First-principles data

compound & space group & case & method & remark & EA [eV] \\
\hline
ordered Sc₀.₅In₀.₂₅Al₀.₂₅N & P4/mmm & (110)-oriented surface, t_film = 6.7 Å & PBEsol & - & 3.58 \\
strontium beryllium nitride SrBe₂N₂ & I4/mcm & (101)-oriented surface, t_film = 8.9 Å & r²SCAN & - & 1.74 \\
PbFAt & - & Sb incorporated on the Pb sublattice (Sb(Pb)) in a sheet, on 1 of 8 sublattice sites & r²SCAN & doubtful & 4.22 \\
ScCuSSe & C2/m & (100) surface, 18.6 Å film & HSE06 & - & 3.51 \\
potassium cadmium chloride K₂CdCl₄ & C2/m & (100)-oriented surface, t_film = 17.2 Å & r²SCAN & - & 2.02 \\
Sc₂S₂Te & Immm & (010)-oriented surface, t_film = 5.1 Å & PBEsol & - & 3.97 \\
rubidium potassium calcium hydride RbKCaH₄ & I4mm & (100)-oriented surface, t_film = 6.6 Å & PBEsol & - & 0.95 \\
CaFAt & - & atomically thin sheet & HSE06 & - & 2.17 \\
magnesium cadmium sulfide Mg₅CdS₆ & - & (010) slab, ~11 Å thick ({110} of the parent cubic lattice) & HSE06 & - & 3.08 \\
ordered Cd₀.₄Zn₀.₆S₀.₂Se₀.₈ & C2 & (100)-oriented surface, t_film = 4.6 Å & HISS & - & 4.22 \\
cotunnite-type manganese(II) fluoride & - & (010)-oriented surface, t_film = 10.5 Å & LDA & not the ground state & 4.44 \\
RbTlI2 & R-3m & (10-10) surface, 8.7 Å film & optB88-vdW & - & 2.82 \\
FeSeS & P2₁/c & (010)-oriented surface, t_film = 5.5 Å & HSE06 & - & 3.94 \\
Mg2CdHgTe4 & P3m1 & (11-20) surface, 11.4 Å film & HISS & - & 3.62 \\
ScSeCl & - & neutral Se vacancy in a sheet, 36-atom cell & HSE06 & - & 4.33 \\
Cd₃Se₂Te & Imm2 & (100)-oriented surface, t_film = 13.2 Å & r2SCAN+SOC & - & 4.22 \\
K2Na2ThO4 & C2/m & (001) surface, 21.3 Å film & r²SCAN & - & 0.72 \\
In3P2As & Cc & (010) surface, 6.3 Å film & PBEsol & - & 4.60 \\
In₄AlN₂As₃ & R3m & (112̄0)-oriented surface, t_film = 5.9 Å & HSE06 & - & 4.39 \\
PbCd₂SeTe₂ & Cm & (010)-oriented surface, t_film = 11.3 Å & MGGAC & - & 3.47 \\
Ge₃Si₂C & P3m1 & (112̄0)-oriented surface, t_film = 9.3 Å & r²SCAN & - & 4.61 \\
Al2BPAs2 & P3m1 & (11-20) surface, 7.5 Å film & HSE06 & - & 4.25 \\
ordered Ga₀.₅Al₀.₅Sb & I4̄2d & (110)-oriented surface, t_film = 13.0 Å & PBEsol & - & 4.12 \\
Li2O & Pnma & (001) surface, 8.7 Å film & EV93 & - & 1.16 \\